First-principles data

At the GGA-PBEsol level, Co2Ag2Ru [I4mm] shows a magnetization M of 0.53 Bohr magnetons per atom.
According to r²SCAN, CrCoPd6 [P4/mmm] (remark: not the ground state) has a magnetization M of 0.81 Bohr magnetons per atom.
According to MS-B86bl, hexagonal Al3 Pt1 Ti2 [P6_3/mmc, #194] ((0001) plane strained biaxially by +3%) (remark: doubtful) has a magnetization M of 0.45 Bohr magnetons per atom.
According to DFT-LDA, trigonal Al6 Os1 Re1 U4 [P-3m1, #164] (+1.5% uniaxial strain parallel to [0001]) has a magnetization M of 0.55 Bohr magnetons per atom.